Simulation summary

formula, symmetry, case, theory, remark, lowest ω_opt(Γ) (< 0 if imaginary) [1/cm]
ZrVC₂, "R3̄m, no. 166", -, r²SCAN, -, 170.3
TaOSe, "Cmmm, no. 65", -, PBE, -, 73.88
θ-CuGa₂, "P4/mmm, no. 123", under biaxial strain of +4.5% in the (001) plane, PET-OMat-S (machine-learned potential), -, 53.71
LiZrS2, R3m, -, PBE, -, 152.7
HfTiSiGeO8, I-4m2, -, SevenNet-0 (machine-learned potential), -, 113.0
CuPt-ordered Ga₂PAs, -, at the lattice parameters of Al₂PAs, PBEsol, -, 69.65
rock salt silicon carbide, -, under biaxial strain of +1% in the (001) plane, PET-OMat-S (machine-learned potential), -, 358.4
CsCl-type ruthenium monosilicide, "Pm3̄m, no. 221", under +1.2% shear between [001] and [110], PBE, -, 205.4
B2 MgPd, -, uniaxially strained by +3% along [001], EAM (force field), -, 273.5
Al2AsN, P4/mmm, -3% uniaxial strain along [100], r²SCAN, -, -347.4
SnGeSi2O8, C2, -, PBE, -, 61.47
half-Heusler MgNiBi, -, at 1 GPa, PBE, -, 151.4
PbGe₇, "P3m1, no. 156", -, GFN1-xTB (tight binding), -, 27.74
In₂TeSe, -, 2D form, PET-MAD-S 1.6 (machine-learned potential), -, 32.73
CaCd₂As₂, "P3̄m1, no. 164", under biaxial strain of -1% in the (0001) plane, SevenNet-0 (machine-learned potential), -, 57.78
GaAlSe3, C2/m, -, MACE-MPA-0+D3(BJ) (machine-learned potential), -, -52.55
CuZn₂ScSe₄, "I4̄2m, no. 121", at the lattice parameters of CuZn₂AlSe₄, PBE, -, 53.24
CaHfNi2C2, P-4m2, -, PET-OMat-S (machine-learned potential), -, 121.4
NiSe (nickel(II) selenide), "P4₂/mmc, no. 131", -, PET-OMAD-S (machine-learned potential), -, 132.7
In₃GaS₄, "Cmmm, no. 65", -, MACE-MPA-0 (machine-learned potential), -, -61.58
Ru₂CuAl₆, "C2/m, no. 12", -, PET-OMAD-S (machine-learned potential), -, 81.54
Sb₂SiO₅, "Cmc2₁, no. 36", -, SevenNet-l3i5 (machine-learned potential), -, -32.54
chalcopyrite AgInSe2, I-42d, "+2% biaxial strain in the (001) plane, other dimensions held", PBEsol, -, 32.39
CuGaW₂O₈, "P2, no. 3", -, PBEsol, -, 99.09
RuCoTi₂Si₈, "P2/m, no. 10", -, PET-OMat-S (machine-learned potential), -, -109.2
Cd₂Zn₂S₃Se, "P3m1, no. 156", -, Stillinger-Weber (force field), -, 59.96
L21 MnAu₂Al, -, -, PET-OMat-S (machine-learned potential), -, 80.54
TiSSe, -, 2D form, SevenNet-0 (machine-learned potential), -, 109.0
HfSnS4, P21/m, on the lattice of HfTiS4, PET-OMat-S (machine-learned potential), -, 35.60
Bi₂RuFeO₆, "R3, no. 146", -, PET-OMat-S (machine-learned potential), -, 84.38
Ag₂TaNbO₆, "R3, no. 146", -, PBE, -, 63.49
tetragonal diplatinum silicide, -, under biaxial strain of +2.4% in the (110) plane, MACE-MPA-0 (machine-learned potential), doubtful, 130.5